Simulation summary

Q: What does r2SCAN give for antimony replacing carbon in zirconium(IV) carbide [Fm-3m, no. 225]?
A: The QTAIM atomic charge q(Sb) is -1.05 e, the magnetic moment on the Sb atom is 0 Bohr magnetons, the Ω_rel is 21.6 Å³, the d_min(Sb-Zr) is 2.60 angstrom and the d_min(Sb-C) is 3.37 angstrom.

Q: What does r2SCAN give for vacancy-mediated migration of antimony in tantalum(IV) carbide [Fm-3m, no. 225] (substitutional on the C site, paired with V_C)?
A: The Bader charge on Sb at the saddle point is -0.30 e, the magnetic moment of Sb at the transition state is 0 Bohr magnetons, the defect relaxation volume in the saddle-point configuration is 24.3 Å³, the shortest Sb-C interatomic distance at the saddle point is 2.09 angstrom and the shortest Sb-Ta interatomic distance at the saddle point is 2.51 angstrom.

Task: estimate the r2SCAN on r2SCAN+rVV10 geometries result for a Sb atom (in C4H12N2Sb; bonded to 2 N, and to Si of the surface) of the adsorbed product of the step Si-H* + Sb(NMe2)3 → Si-Sb(NMe2)2* + HNMe2 on 2×1-reconstructed Si(100) slab with both atoms of every dimer singly H-terminated (at a coverage of 0.85/nm²) (remark: the product may have lower forms).
Answer: ground-state q_Bader(Sb) 1.10 e